Calculations on TlAlPo2 (I4/mcm) (biaxial ε_∥ = +4.5%, (001) plane) with M11-L yield a median photon energy hν for optical transitions of 3.792 eV.
Calculations on Ca5B3O9F (Cm) (shear strain of +6.75% between the [100] and [010] directions) with r2SCAN meta-GGA yield a median photon energy hν for optical transitions of 11.09 eV, an elastic strain energy of 7.963 meV atom⁻¹ and a τ of 3.013 GPa.